compound	space group	case	method	remark	result
AlMo3	Pm-3n, cubic	Os diffusion by exchange with a vacancy, occupying the Mo lattice site, associated with a missing Mo atom	r2SCAN	not checked against measurements	E_b(solute–vacancy), with E_b > 0 for attraction 0.36 eV
monoclinic ZrO2	P21/c	F on O's site next to Si on Zr's site, charge 0, spin 1/2, on the O site with 4 Zr at a mean 2.21 Å, about C1 symmetry	PBEsol on HSE06 geometries	this charge is never the stable one	integrated spin density summed over all F sites 0.05 electrons; integrated spin density summed over all O sites 0.31 electrons; integrated spin density summed over all Si sites 0.56 electrons; integrated spin density summed over all Zr sites 0.07 electrons
amorphous Al2O3 on amorphous In3GaZn2O8	-	In atom (bonded to 5 O at 2.04 to 2.48 Å; 4.1 Å from the defect's centre; 1.1 Å into the amorphous In3GaZn2O8 from the interface) at an O vacancy with added H (charge +3; 1.2 Å into the amorphous In3GaZn2O8 from the interface) in a stack	PBEsol ΔSCF on HSE06 geometries	atoms' shifts narrowly missed their lab check; one small model of the interface; includes a wider rearrangement of the stack; atoms move off their sites; the passivant doesn't stay bonded at the defect; a final state kept from drawing electrons into an empty level	ΔE_B(In 3d) relative to the same atom in the defect-free system 0.82 eV; initial-state part of the defect-induced In 3d BE shift (same atom, with vs. without the defect) 0.99 eV; final-state term of ΔE_B(In 3d) relative to the same atom in the defect-free model -0.17 eV
adsorbate-free Al(111) surface	-	ordered monolayer of the phosphonic acid C6H2F5O3P (R-PO(OH)2 → RPO3H* + ½ H2, R = pentafluorophenyl)	optB88-vdW on rev-vdW-DF2 geometries	not checked against measurements; a thicker slab binds a little more weakly; a small difference, which magnifies errors	energy change per molecule added on taking the packing density from 2.90 to 3.63 per nm² (negative if energy is released) -3.8 eV; energy change per molecule added on taking the packing density from 3.63 to 4.15 per nm² (negative if energy is released) -3.1 eV
ZB GaAs	-	complex formed by Ga-site Be and As-site Se, charge 0, C3v symmetry, local vibrational mode: the highest of 2, 2-fold degenerate	r2SCAN	-	kinetic energy distribution (KED) fraction for the Be atom in the defect 0.93; fraction of the mode's kinetic energy on an As atom 2.28 Å from the defect's Be (largest fraction among 3 such atoms) 0.02; fraction of the mode's kinetic energy on an As atom 2.28 Å from the defect's Be (2nd largest fraction among 3 such atoms) 0.02; fraction of the mode's kinetic energy on an As atom 2.28 Å from the defect's Be (3rd largest fraction among 3 such atoms) 0.02
TiAl3	I4/mmm	dissolved Re, rich limits set by the pure elements or spontaneous vacancies, ignoring other compounds	PBEsol on r²SCAN geometries	the same calculation in r2SCAN missed its lab check; this route is in doubt	activation energy for Al-vacancy-mediated diffusion at equilibrium under Ti-rich conditions, referenced to the most stable site 2.75 eV; equilibrium E_a for Al-vacancy-assisted diffusion from the ground-state site, Al-rich 5.31 eV
TiN(111) with a complete NH monolayer at the would-be N positions	-	surface Ti atom (bonded to 3 N, and to 2 O of the adsorbate; 0.8 Å above the adsorbate-free surface's top heavy atom) beside intact adsorbed O2, coverage 1.08 × 10¹⁴ cm⁻²	RPBE ΔSCF on r²SCAN+rVV10 geometries	its lab check passed, but had no case like this; an idealized termination; a bond of the surface opens	XPS chemical shift of Ti 2p3/2 from the substrate component 0.75 eV
isolated Ta atom adsorbed at the B-type ledge of Pt(111) (triangular microfacet geometry)	-	-	transition-state theory on RPBE with PBEsol's prefactor	the same calculation in r2SCAN+rVV10 missed its lab check on barriers; the adatom is metastable, as it's lower once it enters or rearranges the surface; only a scale, as the barrier is under 3 kT	intralayer hop rate per path on the terrace, 400 °C 1.6e+11 s⁻¹
PtSSe over HfS2 (Se, Pt and S planes from the bottom up) at the AbC AcB/AbC BaC midpoint stacking	-	stacking listed bottom to top, anions in uppercase, layers strained to a common in-plane lattice constant	rev-vdW-DF2	not checked against measurements; sensitive to the choice of valence shells	stacking energy with respect to AbC AcB 21.61 meV per unit cell; interlayer gap Δz between the interfacial atomic planes 3.162 Å
a-InGaZnO (In:Ga:Zn = 1:2:1)	-	Ga atom (with a share of the trapped electrons; neighbours O at 1.88, 1.89 and 1.93 Å; nearest metal Zn at 2.51 Å; 1.76 Å from the defect) at an O vacancy (charge 0; the missing O was bonded to 2 In and 1 Ga; nearest metals Zn at 1.5 Å, Ga at 1.8 Å, In at 2.2 Å, In at 2.4 Å and In at 3.7 Å)	r2SCAN	not checked against measurements; a learned potential made the glass; with the core hole its sign may differ	initial-state ΔBE(Ga 1s) vs. the Ga mean in the defect-free film 0.30 eV; initial-state gallium 1s core-electron binding energy minus that of the same atom without the defect 0.40 eV
sapphire (Al2O3)	-	Al-site vanadium, lowest formation energy configuration for each q	DD-r²SCAN	not checked against measurements	(1+/0) defect level above the top of the valence band 3.31 eV; d(E_T − E_V)/dp, +1/0 level 9 meV/GPa; rate of change with pressure of E_C − E_T for the (+1/0) level 41 meV/GPa
zincblende CdTe	-	complex formed by Te-site Cl and H in an interstitial position, charge 0, atom: Cd with 1 H at 1.87 Å, 3 Te at 2.84 to 2.97 Å and 1 Cl at 3.50 Å, 1.9 Å from the defect	HSE06 ΔSCF on r²SCAN geometries	such values missed their lab check, which had only other elements	Cd 3d core-level shift (CLS) referenced to the ideal bulk crystal -0.01 eV
zircon-type ZrSiO4	-	Mo in an interstitial position, optimal growth conditions for doping, Mo at 0 eV on a chemical-potential scale where the pure element is 0	r²SCAN with HSE06 band edges	a lower state may be missing; not checked against measurements	defect formation energy ΔH_D,q (q = +2, E_F = E_V) -1.75 eV; defect formation energy ΔH_D,q (q = +1, E_F = E_V) 2.21 eV; defect formation energy ΔH_D,q (q = 0, E_F = E_V) 7.02 eV; defect formation energy ΔH_D,q (q = -1, E_F = E_V) 12.72 eV; defect formation energy ΔH_D,q (q = -2, E_F = E_V) 17.90 eV; defect formation enthalpy with the Fermi energy at midgap 4.69 eV
the reaction Al(CH3)3* → Al(CH3)2* + CH3* on Al/Cu-terminated η2-CuAl(001) (axes b < c < a)	-	-	rev-vdW-DF2	this method missed its lab check	barrier height from the adsorbed reactant to the transition state 0.05 eV; transition-state energy relative to the gas-phase reactant -1.20 eV
initially clean Ir(111) after adsorption of 23.6 O atoms per nm²	-	periodic surface cell, 0.76 nm² in area	r²SCAN+rVV10	a rebuilt layer, which a real surface needn't reach; r2SCAN+rVV10's magnetism here may be an artefact	⟨q_Bader⟩, added O, CN_Ir = 2 -0.81 e; mean bonded O-Ir interatomic distance, added O attached to 2 Ir 1.871 Å
Zn replacing Al at the (211) twin in θ CuAl2	-	solute on the Al site 1.1 Å away from the interface plane, boundary area of 0.74 nm² per solute atom	r2SCAN	not checked against measurements	segregation energy relative to a substitutional site in bulk CuAl2 (negative = favorable segregation) -0.16 eV